Mg3CdH6F2 in Amm2 by SevenNet-0 (machine-learned potential) → formation enthalpy -0.8 eV/atom
ordered Ga0.75Al0.25As in Cm, #8 by MACE-MPA-0 (machine-learned potential) → formation enthalpy -0.4 eV/atom